DFT results

| Crystal | Space group | System | Method | Remark | Result |
|---|---|---|---|---|---|
| CaAu2 | Imma, no. 74 | r2SCAN structure, axes a < b < c | hybrid DFT (HSE06) | - | ballistic-limit conductance per cross-sectional area, current crossing the (111) plane 0.525 ×10¹⁵ S/m² |
| γ′-Cu3Al | - | with the a axis shorter than b | TASK | not checked against measurements | ballistic-limit conductance per cross-sectional area, current crossing the (001) plane 0.928 ×10¹⁵ S/m²; ballistic-limit conductance per cross-sectional area, current crossing the (100) plane 1.05 ×10¹⁵ S/m²; ballistic-limit conductance per cross-sectional area, current crossing the (010) plane 0.931 ×10¹⁵ S/m²; ballistic-limit conductance per cross-sectional area, current crossing the (110) plane 0.989 ×10¹⁵ S/m²; ballistic-limit conductance per cross-sectional area, current crossing the (101) plane 1.01 ×10¹⁵ S/m²; ballistic-limit conductance per cross-sectional area, current crossing the (011) plane 0.948 ×10¹⁵ S/m² |
| Ag5Pb2O6 | P-31m | r2SCAN structure | r2SCAN + spin-orbit coupling | - | ballistic-limit conductance per cross-sectional area, current crossing the (0001) plane 0.125 ×10¹⁵ S/m²; ballistic-limit conductance per cross-sectional area, current crossing the (10-10) plane 0.170 ×10¹⁵ S/m²; ballistic-limit conductance per cross-sectional area, current crossing the (11-20) plane 0.169 ×10¹⁵ S/m²; ballistic-limit conductance per cross-sectional area, current crossing the (10-11) plane 0.145 ×10¹⁵ S/m² |
| CrB-type strontium monogermanide | - | r2SCAN structure, axes c < a < b | hybrid DFT (HSE06) | - | ballistic-limit conductance per cross-sectional area, current crossing the (001) plane 0.225 ×10¹⁵ S/m²; ballistic-limit conductance per cross-sectional area, current crossing the (100) plane 0.161 ×10¹⁵ S/m²; ballistic-limit conductance per cross-sectional area, current crossing the (010) plane 0.0950 ×10¹⁵ S/m²; ballistic-limit conductance per cross-sectional area, current crossing the (110) plane 0.158 ×10¹⁵ S/m²; ballistic-limit conductance per cross-sectional area, current crossing the (101) plane 0.207 ×10¹⁵ S/m²; ballistic-limit conductance per cross-sectional area, current crossing the (011) plane 0.214 ×10¹⁵ S/m² |
| LaRhIn5 | P4/mmm, no. 123 | r2SCAN structure | r2SCAN + spin-orbit coupling | - | ballistic-limit conductance per cross-sectional area, current crossing the (001) plane 0.326 ×10¹⁵ S/m²; ballistic-limit conductance per cross-sectional area, current crossing the (100) plane 0.409 ×10¹⁵ S/m²; ballistic-limit conductance per cross-sectional area, current crossing the (110) plane 0.442 ×10¹⁵ S/m²; ballistic-limit conductance per cross-sectional area, current crossing the (101) plane 0.399 ×10¹⁵ S/m²; ballistic-limit conductance per cross-sectional area, current crossing the (111) plane 0.422 ×10¹⁵ S/m² |
| Heusler Ru2NbAl | - | - | DFT (r2SCAN) | not checked against measurements; it has a gap in HSE06, so may be no metal | ballistic-limit conductance per cross-sectional area, current crossing the (001) plane 0.0317 ×10¹⁵ S/m²; ballistic-limit conductance per cross-sectional area, current crossing the (110) plane 0.0337 ×10¹⁵ S/m²; ballistic-limit conductance per cross-sectional area, current crossing the (111) plane 0.0351 ×10¹⁵ S/m²; mean ballistic G/A, averaged over all planes 0.0337 ×10¹⁵ S/m² |
| TiNi2Cu | Pmmn, no. 59 | r2SCAN structure, axes a < c < b | hybrid DFT (HSE06) | - | ballistic-limit conductance per cross-sectional area, current crossing the (001) plane 0.423 ×10¹⁵ S/m²; ballistic-limit conductance per cross-sectional area, current crossing the (100) plane 0.746 ×10¹⁵ S/m²; ballistic-limit conductance per cross-sectional area, current crossing the (010) plane 0.754 ×10¹⁵ S/m²; ballistic-limit conductance per cross-sectional area, current crossing the (110) plane 0.703 ×10¹⁵ S/m²; ballistic-limit conductance per cross-sectional area, current crossing the (101) plane 0.603 ×10¹⁵ S/m²; ballistic-limit conductance per cross-sectional area, current crossing the (011) plane 0.560 ×10¹⁵ S/m² |
| Fe3Al2Si4 | Cmcm, no. 63 | r2SCAN structure, axes a < c < b | DFT (r2SCAN) | - | ballistic-limit conductance per cross-sectional area, current crossing the (001) plane 0.0794 ×10¹⁵ S/m²; ballistic-limit conductance per cross-sectional area, current crossing the (100) plane 0.536 ×10¹⁵ S/m²; ballistic-limit conductance per cross-sectional area, current crossing the (010) plane 0.0842 ×10¹⁵ S/m²; ballistic-limit conductance per cross-sectional area, current crossing the (110) plane 0.514 ×10¹⁵ S/m²; ballistic-limit conductance per cross-sectional area, current crossing the (101) plane 0.505 ×10¹⁵ S/m²; ballistic-limit conductance per cross-sectional area, current crossing the (011) plane 0.0822 ×10¹⁵ S/m² |